DFT results

## Sc2InN3 (Immm, no. 71)
GLLB-SC results
computed electronic band gap: 2.77 eV

## Mo4WRu (P4/mmm, no. 123), on the lattice of Ta4WRu
HSE12s results
computed electronic band gap: 0.00 eV

## HgZn3SeTeS2 (Pmm2)
r²SCAN results
computed electronic band gap: 0.47 eV

## Cd3Hg2S5 (R3m, no. 160), -2% uniaxial strain along [0001]
GGA-PBEsol results
lowest zone-center optical phonon frequency (negative if imaginary): 20.68 cm⁻¹

## Sc3PdAl3Si2 (P-62m, no. 189)
HSE results
N(E) within ~0.2 eV of E_F: 0.311 states/eV per atom

## RbSbO2 (C2/c, no. 15)
r²SCAN+D3(BJ) results
V/N: 20.3 Å3/atom

## In2SbTe (P4/mmm, no. 123)
WC results
remark: without LO-TO splitting
highest Γ-point phonon frequency: 139 cm⁻¹

## MnNiCu (I4mm, no. 107)
HSE results
computed electronic band gap: 0.00 eV

## WMo7 (I4/mmm)
EAM (force field) results
remark: without LO-TO splitting
highest Γ-point phonon frequency: 278 cm⁻¹

## MoCuAl (P4/nmm)
LDA results
N(E) within ~0.4 eV of E_F: 0.432 states/eV per atom

## GeSi2C2Sn (P3m1)
PET-OMat-S (machine-learned potential) results
remark: without LO-TO splitting
highest Γ-point phonon frequency: 745 cm⁻¹

## BeCdO2 (Pmn21, no. 31)
r²SCAN+D3(BJ) results
lowest zone-center optical phonon frequency (negative if imaginary): 71.86 cm⁻¹
mean clamped-ion dielectric constant: 4.408
direction-averaged n(0): 2.100

## Sr4S2BrCl3 (Cm, no. 8)
optB88-vdW results
formation energy: -2.58 eV atom⁻¹

## Sr3Sc2O5Te (P4/mmm, no. 123)
r²SCAN results
remark: doubtful
hole conductivity effective mass (directional harmonic mean): 0.659 m₀

## Be2SSe (I-42d), at 12 GPa
HISS results
computed smallest valence-to-conduction band gap at the same k-point: 3.881 eV

## NaLi2KI4 (I-42m, no. 121)
SevenNet-0 (machine-learned potential) results
G_H: 4.22 GPa
polycrystalline Young's modulus (Hill): 11.20 GPa
elastic stiffness c11: 13.70 GPa
elastic stiffness c12: 8.78 GPa
elastic stiffness c13: 9.13 GPa
elastic stiffness c33: 15.26 GPa

## ZrNb4VN6 (R3, no. 146)
GGA-PBEsol results
remark: without LO-TO splitting
highest Γ-point phonon frequency: 676 cm⁻¹

## Hf2ZrS2Se4 (P3m1)
rSCAN results
remark: doubtful: it includes the strain energy of another functional's geometry
formation energy: -1.65 eV atom⁻¹

## B2PN (R3m)
TASK results
hole conductivity effective mass (directional harmonic mean): 0.261 m₀

## PdCo8 (I4/mmm, no. 139)
PET-OMat-S (machine-learned potential) results
G_H: 88.27 GPa
polycrystalline Young's modulus (Hill): 226.3 GPa
elastic stiffness c11: 315.4 GPa
elastic stiffness c12: 65.40 GPa
elastic stiffness c13: 138.3 GPa
elastic stiffness c33: 241.6 GPa

## In4Au4BiSb3 (P-43m, no. 215)
revTPSS results
remark: doubtful
N(E) within ~0.4 eV of E_F: 0.541 states/eV per atom

## Hf2Zr4B3C (C2)
PET-OMAD-S (machine-learned potential) results
aggregate shear-wave velocity V_S: 3.007 km/s
elastic-constant Debye temperature T_D: 392.3 K

## ε-Fe
MACE-MPA-0 (machine-learned potential) results
maximum phonon frequency at Γ (simulation cell): 200.9 cm⁻¹

## Na3LaO3 (Pm-3m, no. 221)
r²SCAN results
V/N: 16.4 Å3/atom